DFT results

Task: estimate the HSE06 result for a neutral S vacancy defect in InZr4C2S in P-6m2, No. 187 (32-atom host supercell, chemical potentials taken from the elemental phases) (remark: doubtful: it includes the strain energy of another functional's geometry).
Answer: formation energy 4.4 eV